Computed values

GaB [P-1]
functional: DFT (r2SCAN)
V/N: 13.4 Å3/atom